Simulation summary

| Formula | System | Method | Remark | Log10 of the reaction probability per collision from the gas (300 °C, if the layer doesn't block it) |
|---|---|---|---|---|
| (CH3)2NNH2* → CH3N(CH2)NH2* + H* on Mo(110) precovered with 2.9 (CH3)3CN/nm² | 1.75 nm² cell | harmonic transition-state theory on optB88-vdW//rev-vdW-DF2 | the same calculation in rev-vdW-DF2 missed its lab check on clean surfaces' barriers; any barrier to entering the layer is left out; may be too fast, as any rise to the separated fragments isn't counted | -4.3 |